formula, space group, case, theory, remark, "equilibrium E_a for Ta-vacancy-assisted diffusion from the ground-state site, Ta-rich [eV]", "equilibrium activation energy for diffusion by the Ta vacancy mechanism, relative to its most stable site (N-rich limit) [eV]"
TaN, P-62m, "cadmium impurity atoms dissolved, Δμ_i ≤ 0 and vacancy E_f ≥ 0 as the only bounds on the rich limits, no limits from other compounds", RPBE on r²SCAN geometries, the same calculation in r2SCAN missed its lab check; may not be converged with the cell's size; this route is in doubt, 6.39, 4.42